{"formula": "Ru₂Mo₃N₅", "sg": "P-6m2", "xc": "HSE06 hybrid DFT", "D(E) averaged from about 0.2 eV below to about 0.2 eV above E_F [states/eV per atom]": 0.537}
{"formula": "PtTe", "sg": "R-3m", "case": "+0.8% biaxial strain in the (0001) plane", "xc": "LDA (VWN)", "D(E) averaged from about 0.2 eV below to about 0.2 eV above E_F [states/eV per atom]": 0.474, "mean Fermi speed [10⁵ m/s]": 7.857}
{"formula": "Nb₂Mo₃Al", "sg": "R-3m", "xc": "HSE06 hybrid DFT", "D(E) averaged from about 0.2 eV below to about 0.2 eV above E_F [states/eV per atom]": 0.342}
{"formula": "SnGe₂Pb₂", "sg": "Imm2", "xc": "r2SCAN meta-GGA", "D(E) averaged from about 0.2 eV below to about 0.2 eV above E_F [states/eV per atom]": 0.168}
{"formula": "B19 VPt", "xc": "DFT-LDA", "D(E) averaged from about 0.2 eV below to about 0.2 eV above E_F [states/eV per atom]": 0.989, "mean Fermi speed [10⁵ m/s]": 3.136}
{"formula": "AuAg₄In₃", "sg": "P-6m2", "xc": "rVV10", "remark": "doubtful", "D(E) averaged from about 0.2 eV below to about 0.2 eV above E_F [states/eV per atom]": 0.358}
{"formula": "SnWS₄", "sg": "P2/m", "xc": "optB88-vdW", "D(E) averaged from about 0.2 eV below to about 0.2 eV above E_F [states/eV per atom]": 0.228, "shear modulus (VRH average) [GPa]": 26.49, "modulus of elasticity (Hill average) [GPa]": 64.80, "Poisson's ratio from the Hill-averaged bulk and shear moduli": 0.223}
{"formula": "CoNi₅", "sg": "Cmmm", "xc": "DFT-LDA", "D(E) averaged from about 0.2 eV below to about 0.2 eV above E_F [states/eV per atom]": 1.441, "spin polarisation near the Fermi level [%]": -77.79, "max. atomic spin moment m_s [Bohr magnetons]": 1.658}
{"formula": "Al₃Ni₂", "sg": "Immm", "xc": "optB88-vdW", "D(E) averaged from about 0.2 eV below to about 0.2 eV above E_F [states/eV per atom]": 0.424}
{"formula": "vanadium disilicide (VSi₂)", "sg": "Fddd", "case": "-1.5% biaxial strain in the (100) plane, other dimensions held", "xc": "r2SCAN meta-GGA", "D(E) averaged from about 0.2 eV below to about 0.2 eV above E_F [states/eV per atom]": 0.431, "E(ε) − E(0) [meV/atom]": 8.715, "average in-plane stress (tensile positive) [GPa]": -7.755}
{"formula": "Cd₄Co", "sg": "I4/m", "xc": "vdW-DF3-opt2", "D(E) averaged from about 0.2 eV below to about 0.2 eV above E_F [states/eV per atom]": 0.483}
{"formula": "AgCu", "sg": "Pm-3m", "xc": "SCAN", "D(E) averaged from about 0.2 eV below to about 0.2 eV above E_F [states/eV per atom]": 0.276, "mean Fermi speed [10⁵ m/s]": 13.11}
{"formula": "MgRhZn", "sg": "Imma", "xc": "WC", "D(E) averaged from about 0.2 eV below to about 0.2 eV above E_F [states/eV per atom]": 0.396}
{"formula": "Hf₃TiCN₃", "sg": "Pmmm", "xc": "r2SCAN meta-GGA", "D(E) averaged from about 0.2 eV below to about 0.2 eV above E_F [states/eV per atom]": 0.358}
{"formula": "Pd8Al", "sg": "I4/mmm", "xc": "optB88-vdW", "D(E) averaged from about 0.2 eV below to about 0.2 eV above E_F [states/eV per atom]": 1.083}
{"formula": "L12 Pt₃Pb", "sg": "Pm-3m", "xc": "WC", "D(E) averaged from about 0.2 eV below to about 0.2 eV above E_F [states/eV per atom]": 0.299, "mean Fermi speed [10⁵ m/s]": 2.932}
{"formula": "Ta₇Ir", "sg": "I4/mmm", "xc": "DFT (PBEsol)", "D(E) averaged from about 0.2 eV below to about 0.2 eV above E_F [states/eV per atom]": 0.672, "shear modulus (VRH average) [GPa]": 90.77, "modulus of elasticity (Hill average) [GPa]": 240.8, "elastic modulus C11 [GPa]": 349.4, "elastic modulus C12 [GPa]": 172.4, "elastic modulus C13 [GPa]": 176.9}
{"formula": "ZrNbF₆", "sg": "Fm-3m", "xc": "r2SCAN meta-GGA", "remark": "doubtful: a missing or small moment may come from starting with too little spin, or none", "D(E) averaged from about 0.2 eV below to about 0.2 eV above E_F [states/eV per atom]": 1.159}
{"formula": "AgCuV₂O₄", "sg": "P-6m2", "xc": "AM05+SOC", "D(E) averaged from about 0.2 eV below to about 0.2 eV above E_F [states/eV per atom]": 0.590, "max. atomic spin moment m_s [Bohr magnetons]": 0.275, "maximum absolute local orbital moment [Bohr magnetons]": 0.004}
{"formula": "HfTiNbIn", "sg": "P4mm", "xc": "HLE17", "D(E) averaged from about 0.2 eV below to about 0.2 eV above E_F [states/eV per atom]": 1.034, "mean Fermi speed [10⁵ m/s]": 3.087}
{"formula": "CaZrBi₂", "sg": "R-3m", "case": "+2.4% uniaxial strain along [1-100]", "xc": "HSE12s", "D(E) averaged from about 0.2 eV below to about 0.2 eV above E_F [states/eV per atom]": 0.182, "mean Fermi speed [10⁵ m/s]": 6.187, "E(ε) − E(0) [meV/atom]": 3.009, "uniaxial normal stress (compression negative) [GPa]": 1.415}
{"formula": "Fe₅Ir", "sg": "Cmmm", "xc": "DFT-LDA", "D(E) averaged from about 0.2 eV below to about 0.2 eV above E_F [states/eV per atom]": 1.006, "spin polarisation near the Fermi level [%]": 21.02, "max. atomic spin moment m_s [Bohr magnetons]": 2.519}
{"formula": "TaNb₂RuN₄", "sg": "P3m1", "xc": "HSE06 hybrid DFT", "D(E) averaged from about 0.2 eV below to about 0.2 eV above E_F [states/eV per atom]": 0.342}
{"formula": "W₃Nb", "sg": "Cmcm", "xc": "optB86b-vdW", "D(E) averaged from about 0.2 eV below to about 0.2 eV above E_F [states/eV per atom]": 0.360}